Crystal, Symmetry, Case, Theory, Surface energy [J/m²]
Ta2B2C, P-6m2, (10-11) surface, r²SCAN, 3.07
Zn2SnGeP4, I-4, (114) surface, r²SCAN, 0.95